Computed values

DFT (r2SCAN) gives MgMoRu2 in #225 a volume per atom of 14 Å3/atom.
DFT (r2SCAN) gives La2RuZn in #38 an interband ε2 at 0.5 eV of 58, an interband ε2 at 0.75 eV of 47, an interband ε2 at 1 eV of 33, an interband ε2 at 1.25 eV of 30, an interband ε2 at 1.5 eV of 30 and an interband ε2 at 2 eV of 21.
r2SCAN+rVV10 predicts that AlTa4Te6Se2 in #44 has a net magnetization of 0.035 T.
DFT (r2SCAN) gives Pd3Te in #82 a partial DOS of Pd 4d states at EF per eV and Pd atom of 0.26, a partial DOS of Te 5s states at EF per eV and Te atom of 0.043 and a partial DOS of Te 5p states at EF per eV and Te atom of 0.42.
r2SCAN+rVV10 gives C7H5Cl2NO in Cc a Pugh's ratio B/G of 2.12, a longitudinal elastic wave velocity (vl) of 3.50 km/s, a transverse wave speed cT of 1.89 km/s, an average sound speed v_avg of 2.11 km/s, a characteristic Debye temperature Θ of 275 K and a minimum lattice thermal conductivity of 0.78 W/(m·K).
r2SCAN shifted to the HSE06 gap predicts that SrGeRuO6 in #163 has a refractive index in the long-wavelength limit of 2.38, a high-frequency dielectric constant ε∞ of 5.66, a n(589 nm) of 2.43, a Δn(λ → ∞) of 0.341, a birefringence at 589 nm of 0.548 and a lowest photon energy with direct absorption coefficient α_dir ≥ 1 μm⁻¹ of 1.73 eV.
DFT (r2SCAN) predicts that HfRuRhGe in #119 has a plasma frequency of 4.76 eV, an rms Fermi velocity ⟨v_F²⟩^(1/2) of 7.29 ×10⁵ m/s, a figure of merit ρ0λ of 16.0 ×10⁻¹⁶ Ω m², a lowest free-carrier plasma energy of 1.91 eV, a max. plasma freq. of 7.78 eV and a ρλ product along the best axis of 5.94 ×10⁻¹⁶ Ω m².
DFT (r2SCAN) gives BaSrAg2S2F2 in #99 a volume per atom of 20 Å3/atom.
r2SCAN+rVV10 shifted to the HSE06 gap gives KAg2ReBr8 in P-1 an index of refraction at 589 nm along a principal axis tilted 20° from b of 0.75, a refractive index at 589 nm for light polarized at 17° to a of 2.22 and a refractive index at 39° from [001] at a wavelength of 589 nm of 2.34.
DFT (r2SCAN) predicts that MoAs2 in C2/m has an average partial charge on molybdenum by Bader partitioning of 0.76 e and an average partial charge on arsenic by Bader partitioning of -0.38 e.
DFT (r2SCAN) gives Pd2Pt4Cu in C2/m a shear modulus G of 64.0 GPa, an E of 176 GPa, a Poisson ratio of 0.37, a mass per unit volume of 17.1 g cm⁻³, a bulk modulus of elasticity of 230 GPa and a universal anisotropic index of 0.69.
DFT (r2SCAN) gives LiBiB2O5 in #15 an avg. Bader vol. (Li) of 3.3 Å3, an avg. Bader vol. (Bi) of 19.3 Å3, an avg. Bader vol. (B) of 1.7 Å3 and an avg. Bader vol. (O) of 16.3 Å3.
DFT (r2SCAN) gives Zr3RhAl3Si2 in P-62m a density of states at the Fermi level of 0.58 per eV per atom.
DFT (r2SCAN) gives SrCa2LaAu4 in R-3m an interband ε2 at 3 eV of 5.9 and an interband ε2 at 5 eV of 5.7.
DFT (r2SCAN) predicts that MnCo2NiGa4 in #166 has an occupation n_3d per Mn atom of 5.7, a DOS-weighted average of E − EF over occupied Mn 3d states of -3.13 eV, an occupation n_3d per Co atom of 8.0, a DOS-weighted average of E − EF over occupied Co 3d states of -2.02 eV, an occupation n_3d per Ni atom of 8.9 and a DOS-weighted average of E − EF over occupied Ni 3d states of -2.49 eV.
DFT (r2SCAN) predicts that MgAg8Sn2 in #12 has an unscreened Drude ħω_p of 5.93 eV, a lowest of the three principal unscreened plasma energies of 5.57 eV, a lowest plasmon excitation energy of 9.00 eV, a quasi-static Q_LSPR (−ε1/ε2) at 633 nm of 0.98, a solar absorptance of an opaque sample of 23 % and a VLT (10 nm film) of 22 %.